DFT results

## CaMg5Ge2O2 (Imm2)
SG4 results
remark: doubtful
energy of mixing from Ca3GeO and Mg3GeO in the Imma structure: 23.16 meV/atom